First-principles data

With r2SCAN+rVV10, we obtain for triclinic ScPSe₃S (P1̄, no. 2) a field gradient Vzz (Sc) of -1.78 ×10²¹ V/m², a field gradient's asymmetry (Sc) of 0.46, a quadrupole coupling size (Sc) of 9.45 MHz, a highest NQR line (Sc) of 1.98 MHz, a field gradient Vzz (P) of -1.45 ×10²¹ V/m² and a field gradient's asymmetry (P) of 0.24. Calculations on monoclinic V-Ga-Al compound V₂Ga₂Al₇ (C2/m, no. 12) with DFT-r2SCAN yield a log moment slope with log volume of 12.7 and a hydrostatic bulk modulus of 103 GPa. With r2SCAN+rVV10, we obtain for orthorhombic cesium gold neptunium telluride (CsAuNpTe₃) (Cmcm, no. 63) an energy above hull of 0.0 meV/atom, a cohesive energy of 3.85 eV/atom, a density of 7.51 g/cm³ and a formation energy with spin-orbit coupling of -1.002 eV/atom. With DFT-r2SCAN, we obtain for orthorhombic Pu-Al compound PuAl₄ (Imma, no. 74) an elastic constant (C44) of 52.3 GPa, an elastic constant (C55) of 70.0 GPa and an elastic constant (C66) of 64.4 GPa.